1. CoDy2Ge2 in No. 12: r²SCAN bulk modulus 97 GPa
2. NdOs2 Laves phase: r²SCAN 5d-projected local density of states at the Fermi level per eV per neodymium atom 0.39, 5d-projected local density of states at the Fermi level per eV per osmium atom 1.16
3. Ag5AuY6 in No. 65: r²SCAN average atomic basin volume of yttrium from Bader analysis 16.9 Å3, average atomic basin volume of silver from Bader analysis 29.8 Å3, average atomic basin volume of gold from Bader analysis 33.2 Å3
4. B27 hafnium monoboride: r²SCAN occupation n_5d per Hf atom 2.9, occupied Hf 5d band centre relative to EF -2.28 eV, occupation n_2p per B atom 2.6, occupied B 2p band centre relative to EF -3.32 eV